{"formula": "ZrO2:Y (Pca2₁, Y on 12.5% of cation sites, 3.12% of O sites vacant for charge balance), dopants filling adjacent (010) cation planes in turn", "case": "zero stress, Zr28Y4O62 supercell, homogeneous polarization switching via the tetragonal phase", "xc": "DFT-LDA", "remark": "the same calculation in r2SCAN+rVV10 missed its lab check; the polar phase is strongly distorted; includes an atom's hop to another site; real films switch at far lower fields", "intrinsic coercive field from the path's steepest slope (forward) [MV/cm]": 5.8, "intrinsic coercive field from the path's steepest slope (backward) [MV/cm]": 7.5}
{"formula": "rutile cell of 8 TiO2 formula units in which tin replaces 1 of the titanium atoms", "case": "monodomain P-1 phase in a (101) film epitaxially constrained to the IrO2 lattice, referred to ideal rutile axes, fixed strain, T = 0 K", "xc": "DFT-LDA", "remark": "the same calculation in r2SCAN+rVV10 missed its lab check; for one orientation of the dopants; undoped rutile TiO2 comes out much too soft", "lowest principal static permittivity": 132, "middle principal static permittivity": 144, "highest principal static permittivity": 396}
{"formula": "the gas-phase dissociative ionization e⁻ + Zr(CH2tBu)Cl3 → ZrCl3⁺ + CH2tBu + 2 e⁻", "xc": "B2GP-PLYP-D3(BJ)//ωB97X-D3(BJ)", "remark": "not checked against measurements", "thermochemical threshold energy at 0 K [eV]": 10.79}
{"formula": "gaseous VBr2⁻", "case": "quintet, anion of: vanadium dibromide", "xc": "ωB97X-D3(BJ)", "Hirshfeld charge on the V atom [e]": -0.10, "Hirshfeld charge on each Br atom [e]": -0.45, "Hirshfeld spin population on the V atom": 3.85, "Hirshfeld spin population on each Br atom": 0.08}
{"formula": "zircon (O4SiZr)", "case": "As dopant on a Si site", "xc": "DD-RSH-CAM", "remark": "this method missed its lab check", "highest stable charge [e]": 1, "lowest stable charge [e]": -1}
{"formula": "AlMe2Cl adsorbed on Ge(110), with one H on each top Ge atom", "case": "coverage 0.74 per nm², intact", "xc": "RPBE-D3//r2SCAN+rVV10", "remark": "not checked against measurements; counts from the monomer, though the vapour can be largely dimers", "adsorption energy (negative if bound) [eV]": -0.53}
{"formula": "ZrO2 with the monoclinic P21/c structure and dual cation substitution by Al (12.5%) and Nb (12.5%)", "case": "unstressed, disorder represented by a single Zr24Al4Nb4O64 quasirandom cell", "xc": "r2SCAN meta-GGA", "remark": "not checked against measurements", "energy relative to the polar Pca21 phase [meV per formula unit]": -48.7}
{"formula": "loss of one H atom from adsorbed CHNH2 to the W(110) surface, leaving CHNH* and H*", "xc": "harmonic transition-state theory on r2SCAN+rVV10//rev-vdW-DF2", "remark": "the same calculation in rev-vdW-DF2 missed its lab check on barriers", "log10 of the forward rate constant in s⁻¹ (200 °C)": 6.6, "log10 of the forward rate constant in s⁻¹ (300 °C)": 7.8, "log10 of the forward rate constant in s⁻¹ (400 °C)": 8.6, "log10 of the backward rate constant in s⁻¹ (300 °C, per site at unit coverages)": -5.6}
{"formula": "AlAs", "case": "Pd dopant on an Al site", "xc": "DD-RSH-CAM", "zero phonon line (electron capture at charge 0) [eV]": 1.40, "relaxation energy (electron capture at charge 0) [eV]": 0.17, "mean phonon energy (electron capture at charge 0) [meV]": 36, "lower bound on the Huang Rhys factor (electron capture at charge 0)": 4.6, "classical barrier to nonradiative capture (electron capture at charge 0) [eV]": 2.26, "emission peak if radiative (electron capture at charge 0) [eV]": 1.23}
{"formula": "interstitial O in a-InGaZnO4 cooled at a rate of 270 K ps⁻¹", "case": "site hosting a peroxide (O₂²⁻) unit at defect charge 0, one O lying 1.91 and 1.98 Å from two Zn, the other 1.91 Å from Ga and 2.16 Å from Zn, electron chemical potential at the CBM, ½O2 reference state", "xc": "DD-PBE0", "remark": "a learned potential made the glass; not checked against measurements, and a related check on crystals missed; one site in one model", "formation energy (charge 0) [eV]": 0.59, "formation energy (charge -2) [eV]": -2.36}
{"formula": "overlayer of CN on Al-terminated Al3Ti(110)", "case": "supercell area of 1.4 nm²", "xc": "rev-vdW-DF2", "remark": "not checked against measurements", "mean formation energy per adsorbate (0.7 per nm², against CH4(g), NH3(g) and H2(g)) [eV]": 1.99}
{"formula": "aqueous cleavage of the Si-O bond of Si(OH)3-OAs(OH)2 (a cluster model of arsenic-doped oxide) by F⁻", "case": "3 extra explicit H2O, [etchant] = 1 M, associative pathway", "xc": "PBE0-D3(BJ)/SMD//B3LYP-D4", "remark": "this method missed its lab check", "Gibbs energy of the reactant complex relative to the separated reactants (25 °C) [kJ/mol]": 2.9, "Gibbs energy of the first transition state relative to the separated reactants (Si-F forms, 25 °C) [kJ/mol]": 44.4, "Gibbs energy of the intermediate relative to the separated reactants (adduct, 25 °C) [kJ/mol]": 27.1, "Gibbs energy of the second transition state relative to the separated reactants (Si-O breaks, 25 °C) [kJ/mol]": 42.0, "Gibbs energy of the product complex relative to the separated reactants (25 °C) [kJ/mol]": 16.1}
{"formula": "PCl3 on an a-HfO2 surface with an OH density of 6.7 nm⁻²", "case": "molecular adsorption, coverage 0.84 nm⁻²", "xc": "rev-vdW-DF2//r2SCAN+rVV10", "remark": "not checked against measurements; one small patch, and a learned potential made the glass", "adsorption energy (negative if bound) [eV]": -0.68}
{"formula": "β-Si3N4(0001) (surface coverage per nm²: 6.0 Cl, 6.0 NH)", "case": "reaction Mo(CO)6 → Mo(CO)5* + CO, surface cell area 1.50 nm²", "xc": "optB88-vdW//r2SCAN+rVV10", "remark": "not checked against measurements", "reaction energy (from the separated reactants to the adsorbed products) [eV]": 0.68, "reaction energy (from the separated reactants to the separated products) [eV]": 0.86, "desorption energy of the gaseous product [eV]": 0.18}
{"formula": "gaseous WCp(NO)⁻", "case": "quartet, anion of: (cyclopentadienyl)(nitrosyl)tungsten", "xc": "r2SCAN-D4//ωB97X-D3(BJ)", "electronic energy of the doublet relative to the quartet [eV]": 0.24}
{"formula": "bare NiAl(110) slab", "case": "reaction RuCp2 → C10H9Ru* + H* (by C-H scission; RuCp2 = bis(cyclopentadienyl)ruthenium), surface cell area 0.92 nm²", "xc": "rev-vdW-DF2//r2SCAN+rVV10", "remark": "r2SCAN+rVV10 missed its lab check on barriers", "activation barrier (from the adsorbed state) [eV]": 0.89, "transition-state energy (relative to the separated reactants) [eV]": 0.30}
{"formula": "Ru(0001) with one hcp-bound O atom per four top-layer Ru atoms (2×2 periodicity)", "case": "C atom (bonded to 3 H and Si; C-Si 1.86 Å; one of 2 alike) of intact adsorbed SiMe3(NMe2), adsorption density 0.99 nm⁻²", "xc": "RPBE ΔSCF on r2SCAN+rVV10 geometries", "remark": "its lab check passed, but had no case like this; the hole is probably overscreened in this small cell", "core-level C 1s binding energy (from the Fermi level, calibrated to one measured line) [eV]": 284.42}
{"formula": "polar Pca2₁ phase of ZrO2 with 12.5 cat.% La and 12.5 cat.% Nb", "case": "unstressed, disorder represented by a single Zr24La4Nb4O64 quasirandom cell", "xc": "r2SCAN+rVV10", "remark": "the polar phase is strongly distorted", "effective coordination number of O": 2.9, "mean bond length of O [Å]": 2.123}
{"formula": "amorphous Al2O3 with 7.2 OH per nm²", "case": "surface O atom (bonded to H and 2 Al; donating an H bond to O; 2.5 Å below the adsorbate-free surface's top heavy atom) beside intact adsorbed Hf(OMe)4, coverage 0.90 per nm²", "xc": "r2SCAN on r2SCAN+rVV10 geometries", "remark": "one small patch, and a learned potential made the glass; the surface is metastable, as it has a lower form; partly dissociated, with a bond stretched by over 18%; a bond of the surface opens", "Bader charge of O (ground state) [e]": -1.54, "Bader charge of O (with the core hole, counting its charge) [e]": -0.92}
{"formula": "Pca2₁ HfO2 with an uncompensated oxygen-vacancy concentration of 1.56% of the O sublattice", "case": "(001) film at -2% biaxial strain, Hf32O63 cell, uniform polarization reversal with the polar and spacer layers swapping roles", "xc": "r2SCAN meta-GGA", "remark": "the same calculation in r2SCAN+rVV10 missed its lab check; real films switch at far lower fields", "intrinsic coercive field from the path's steepest slope (forward) [MV/cm]": 20.2, "intrinsic coercive field from the path's steepest slope (backward) [MV/cm]": 18.3}
{"formula": "Ce-substituted Pca2₁ ZrO2, 6.25% of cation sites", "case": "(001) film under -1% biaxial strain, one quasirandom Zr30Ce2O64 supercell, lowest of the unconstrained polarization-reversal paths found, 32 f.u. reversed", "xc": "DFT-LDA", "remark": "not checked against measurements", "switching barrier [meV per formula unit]": 24.0}
{"formula": "rock salt Al0.67Sc0.33N with Zn on 12.5% of the cation sites and compensating vacancies on 4.17% of the N sites", "case": "stress-free, one quasi-random Al26Sc16Zn6N46 cell", "xc": "r2SCAN+rVV10", "remark": "this method missed its lab check", "energy relative to the wurtzite phase [meV per formula unit]": 72.4}
{"formula": "the gas-phase dissociative ionization e⁻ + GaCl3(NCMe) → GaCl2(NCMe) + Cl⁺ + 2 e⁻", "case": "NCMe: acetonitrile", "xc": "B2GP-PLYP-D3(BJ)//ωB97X-D3(BJ)", "remark": "not checked against measurements", "thermochemical threshold energy at 0 K [eV]": 17.33}
{"formula": "splitting of the cyclic adsorbate CH2CH2CHCHCH into adsorbed CpH and one hydrogen adatom on the silicon-terminated (10-12) facet of TaSi2", "xc": "optB88-vdW//rev-vdW-DF2", "remark": "the same calculation in rev-vdW-DF2 missed its lab check", "activation barrier from the adsorbed reactant [eV]": 1.00}